First-principles data

We ran r2SCAN on MgAu$_5$Ga(112) in P4/mmm, tetragonal and found that its surface energy is 0.8 J/m2.
When Dy2ScNbO7 in Imma is calculated with r2SCAN, the shear modulus is 100 GPa and the Young's modulus is 254 GPa.
When AgIn$_2$AsS$_2$(33$\bar{1}$) in Cc, monoclinic is calculated with r2SCAN+rVV10, the surface energy is 0.6 J/m2.
When AgC$_3$O$_3$N$_2$H$_3$S in P2$_1$/c, monoclinic is calculated with r2SCAN+D4, the theoretical least direct gap is 3.76 eV.
When Ca$_2$Ti$_3$O$_8$ in C2/m, monoclinic is calculated with r2SCAN, the density is 3.65 g/cm³, the energy above competing phases is 9 meV/atom and the cohesive energy is 6.56 eV/atom.
When V$_{11}$Ge$_8$(100) in Pnma, orthorhombic is calculated with PET-MAD, the adsorption energy of whole H2S by a learned potential, which relaxed the structures is -1.15 eV.
We ran r2SCAN on rosiaite-type CaSb$_2$O$_6$ and found that its theoretical least direct gap is 4.01 eV.
When Pb$_3$SnTe$_4$ in P4/mmm, tetragonal is calculated with HSE06+D3, the volume is 32 Å³/atom.